Computed values

- reaction ScBr3* + Al* → ScBr2* + AlBr* on Al/Sc-terminated Al3Sc(111) precovered with 16.4 Al per nm², simulation cell of 1.16 nm² in the surface plane: r²SCAN+rVV10//rev-vdW-DF2 (remark: the same calculation in rev-vdW-DF2 missed its lab check on clean surfaces' barriers; the surface itself rearranges; the layer rearranges into a lower form than its reference) transition-state energy relative to that on the clean surface, both referenced to the gas phase 0.76 eV
- hexagonal ZrB$_2$ (#191), C$_{i}$ migration, migrating carbon ejects and replaces a lattice boron atom, in the [001] direction, where transport is slowest: r²SCAN+rVV10 + harmonic transition-state theory on rescaled r²SCAN geometries and vibrations (remark: not checked against measurements; most of the impurity would be trapped at vacancies, so a measured diffusivity would be lower) base-10 logarithm of the diffusivity D (m²/s) at 100 °C -39.1, base-10 logarithm of the diffusivity D (m²/s) at 400 °C -24.2, base-10 logarithm of the diffusivity D (m²/s) at 800 °C -17.3, effective activation energy of diffusivity, −k$_B$ d(ln D)/d(1/T), at 400 °C 2.47 eV, base-10 logarithm of the Arrhenius prefactor for diffusion in m²/s at 400 °C -5.7
- amorphous TiSi2O6, one CO2 molecule, at one cell's bottleneck, in a ring of 3 Ti, 5 Si and 8 O atoms, centred 2.22 Å from the nearest atom of the undisturbed glass, closest contact O to O 2.50 Å: transition-state theory on r²SCAN+rVV10 (remark: not checked against measurements; a learned potential made the glass; bonds of the glass change; may hold only below about 10^3 Pa; for the intact gas, which may also react with the glass; counted from a lower form of the glass; uncertain by an order of magnitude or more; a real film may be far more permeable) log10 P at 25 °C for that cell (dilute-gas permeability P in mol/(m·s·Pa)) -35.3
- Bi adatom on Ti(0001): r²SCAN+rVV10 (remark: this method missed its lab check on barriers) E$_a$ for hopping along the fast-diffusion direction 0.049 eV
- Ir(111) (clean surface), C atom (bonded to H and 2 C, and to Ir of the surface; C-C 1.44 to 1.48 Å, C-surface Ir 2.21 Å) of intact adsorbed (1,3-cyclohexadiene)(methylcyclopentadienyl)iridium, 0.98 nm⁻² coverage: r²SCAN on r²SCAN+rVV10 geometries (remark: partly dissociated, with a bond stretched by over 18%) initial-state Bader charge of C (no core hole) -0.14 e, final-state Bader charge of C, including the core-hole charge -1.15 e, core-hole-induced increase in the adsorbate's Bader electron count (overestimates CT) 0.90
- amorphous In-Ga-Zn-O (In:Ga:Zn = 1:3:2), H atom (of a hydroxyl; nearest O at 0.974 and 2.16 Å; its O has Zn at 1.96 Å (which has 5 O), Zn at 2.03 Å (4 O), In at 2.56 Å (4 O)) at interstitial H (charge -1; as a hydroxyl; nearest metals Zn at 2.4 Å, Zn at 2.4 Å, Zn at 2.4 Å, Ga at 2.6 Å and In at 2.7 Å): LAK on r²SCAN geometries (remark: such values missed their lab check, which had only other elements; a learned potential made the glass; metals trap two of the electrons, and in HSE06 such forms are almost never as stable as charge +1; includes a lasting rearrangement of the glass) C_Q(²H) 0.265 MHz, electric field gradient asymmetry parameter 0.03
- bixbyite Sc$_2$O$_3$, Al-F pair (Al$_{Sc}$–F$_{O}$), charge -1, C1 symmetry, atom: the defect's Al, with 5 O and 1 F as neighbours: HSE06 at r²SCAN's lattice ω$_E$ (stiffest axis, all other atoms clamped, 80-site cell, 1 k-point) 440 cm-1
- reaction Al(Me-amd)(CH3)* → Al(Me-amd)* + CH3* on Al/Cu-terminated η2-CuAl(001) (axes b < c < a), Me-amd: N,N'-dimethylacetamidinate: harmonic transition-state theory on RPBE//rev-vdW-DF2 base-10 logarithm of the forward reaction rate constant in s⁻¹ at 200 °C 4.0, base-10 logarithm of the forward reaction rate constant in s⁻¹ at 300 °C 5.7, base-10 logarithm of the forward reaction rate constant in s⁻¹ at 400 °C 6.9, log10(k$_{rev}$/s⁻¹) at 300 °C, per site at unit coverages 13.1
- β-Ga$_2$O$_3$ (#12), Fe-S pair (Fe$_{Ga}$–S$_{O}$), most stable configuration of each charge state: DFT (r2SCAN) (remark: not checked against measurements) trap level E$_t$ − E$_v$ (0/-) 2.99 eV, ∂(ε(0/-1) − E$_{VBM}$)/∂P 16 meV/GPa, pressure dependence of the (0/-1) level depth below E$_C$, d(E$_C$ − E$_T$)/dP 29 meV/GPa
- an extra La atom in amorphous Ti35Al15N50, relaxed from the largest voids, mean over sites: PBEsol on r²SCAN geometries (remark: not checked against measurements; a learned potential made the glass; an estimate, as the glass settled further at some sites) solution energy referenced to bulk La -0.70 eV
- an α-In2Se3-type monolayer of GaInSe2Te (Se-Ga-Te-In-Se from the bottom), the polar form is the one with its fourfold metal below, in a form with sixfold metals and the middle anion centred (AbCaB), on its own relaxed lattice: DFT (r2SCAN) (remark: not checked against measurements; rough, as the gap is nearly or fully closed; the gap closes away from the polar form, so it's sensitive to the k-mesh) E − E$_{polar}$ 273.24 meV per 5-atom cell
- decomposition of adsorbed Al(CH$_3$CH(CH$_2$)CH$_3$)2(Me-amd) to adsorbed Al(CH$_3$CH(CH$_2$)CH$_3$)2 and adsorbed Me-amd on the Al/Ru-terminated (110) surface of RuAl, Me-amd: N,N'-dimethylacetamidinate: harmonic transition-state theory on RPBE//rev-vdW-DF2 log10(k$_{rev}$/s⁻¹) at 300 °C, per site at unit coverages 5.0, log10 of the reactive sticking probability at 300 °C -12.3
- Ge(110), with one H on each top Ge atom, etch step (*Ge)(*GeH)2Ge• + CH3Cl(g) → (*Ge)(*GeH)2GeCl + CH3(g) (the dangling bond taking Cl from CH3Cl), 1.36 nm² cell: r²SCAN+rVV10 Ge-Cl distance at the transition state (a bond that the reaction forms) 2.45 Å, chlorine–carbon separation in the transition state for the bond that breaks 2.13 Å, TS imaginary frequency (lower bound) 347 cm-1
- reaction Al(CH3)2(Cp)* → Al(CH$_3$)$_2$* + (Cp)* on Al/Rh-terminated RhAl(110): RPBE//rev-vdW-DF2 (remark: an adsorbate's ring lies on the surface, and has nearly left its metal; only an estimate, as no saddle converged) activation energy from the adsorbed reactant 0.13 eV
- amorphous gallium zinc oxide with an atomic Ga:Zn ratio of 1:1, Zn atom (bonded to 4 O; 3.46 Å from the defect) at an O vacancy (charge 0; the missing O was bonded to 2 Ga and 1 Zn; nearest metals Ga at 1.2 Å, Ga at 1.6 Å, Zn at 2.1 Å, Zn at 2.8 Å and Ga at 3.2 Å): DFT (r2SCAN) (remark: not checked against measurements; a learned potential made the glass; with the core hole its sign may differ) initial-state Zn 1s core-level shift (CLS) from the mean Zn binding energy in the defect-free film 0.10 eV, initial-state chemical shift of the Zn 1s XPS binding energy from the same atom's defect-free value -0.15 eV
- amorphous In-Zn oxide (In:Zn = 5:1), O atom (neighbours In at 2.07 Å (which has 6 O), In at 2.07 Å (5 O), In at 2.11 Å (6 O)), defect-free, quenched sample 1, 1 eV broadening, energy scale calibrated to ZnO's measured peak: r²SCAN with half a core hole (remark: such values missed their lab check; a learned potential made the glass) onset energy of the oxygen K-edge NEXAFS spectrum at the 0.25 Mb level 530.88 eV, O K-edge absorption centroid position in the 528–548 eV window 538.54 eV, O K-edge XAS peak position (1st of 4 peaks) 532.8 eV, photon energy of O K-edge absorption peak 2 of 4 538.7 eV, E$_{peak}$ (O K-edge absorption, peak 3 of 4) 542.5 eV, O K-edge XANES peak energy (peak 4 of 4) 547.5 eV
- gaseous Sn(CH3CH2O)Cl: ωB97X-D3(BJ) permanent electric dipole moment (μ) 1.71 D
- O loss from MoO(acac)* to give Mo(acac)* and O* on Mo(321), acac: acetylacetonate: harmonic transition-state theory on optB88-vdW//rev-vdW-DF2 (remark: the same calculation in rev-vdW-DF2 missed its lab check on barriers) base-10 logarithm of the forward reaction rate constant in s⁻¹ at 200 °C 3.6, base-10 logarithm of the forward reaction rate constant in s⁻¹ at 300 °C 5.2, base-10 logarithm of the forward reaction rate constant in s⁻¹ at 400 °C 6.3, log10(k$_{rev}$/s⁻¹) at 300 °C, per site at unit coverages 8.5
- Ge–Ge bond scission in the Ge model cluster GeH$_2$(GeH$_3$)–GeH$_3$ by F⁻(aq), adduct-free direct pathway, 1 M etchant, 6 added explicit waters: ωB97M-V/C-PCM//B3LYP-D4 (remark: this method missed its lab check; ωB97M-V's barriers for Ge and SiGe are far above those from measured etch rates) free energy of activation ΔG$_{act}$ (25 °C, max. rise from reactants or any prior minimum) 143.7 kJ mol⁻¹, log10 of the per-bond transition state theory rate in s⁻¹ at 25 °C in 1 M etchant -12.4
- OH/NH-terminated β-Si$_3$N$_4$(0001) with 6.0 OH nm⁻² and 6.0 NH nm⁻², N atom (in C11H24HfN3; bonded to H, 2 C and Hf) of reacted HfCp(NMe2)3 (turned into C11H24HfN3 (with H from the slab, on O)), 0.67 nm⁻² coverage: r²SCAN+rVV10 (remark: the surface is metastable, as it has a lower form; other products may be lower) nitrogen–hydrogen bond length 1.02 Å, nitrogen–carbon bond length 1.48 Å, nitrogen–hafnium bond length 2.40 Å, Δz above the uppermost heavy atom of the adsorbate-free surface 2.0 Å
- added Mn atom in a-HfSiO$_4$, q = 0, cell-to-cell mean: DD-PBE0 on r²SCAN geometries (remark: not checked against measurements; a learned potential made the glass; a lower path may be missing) migration barrier over 10 Å from the lowest-energy site 2.19 eV
- short-circuited Ru(0001)/ZrO$_2$(111)/Ru(0001) capacitor with a polar Pca2_1 film, 6 cation planes thick, hcp Ru strained to fit the film, abrupt single-domain model, polarization counted from cubic fluorite, with 1/2 O added and 1/2 H added for each outermost cation at its top interface: r²SCAN+rVV10 (remark: not checked against measurements; such voltages were far off in lab checks, mostly with the wrong sign) built-in potential difference at zero D field (electron SBH, top minus bottom) 0.30 V
- the gas-phase ligand exchange ScH2Br + SiH4 → ScH3 + SiH3Br: PW6B95-D3(BJ)//ωB97X-D3(BJ) (remark: not checked against measurements) ΔH$_{rxn}$ at 298 K 150.6 kJ mol⁻¹
- bilayer of GaSe-type Ga2SSe (Se-Ga-Ga-S from the bottom) on ZrS2 in AbC CaaC stacking, stacking listed bottom to top, anions in uppercase, layers strained to a common in-plane lattice constant: rev-vdW-DF2 (remark: not checked against measurements) change in electrostatic potential from the bottom vacuum to the top vacuum -75.2 mV